Simulation summary

With GGA-PBEsol, we obtain for orthorhombic LaGaO3 (Pnma) a largest single-atom displacement induced by the self-trapped electron of 0.000 angstrom.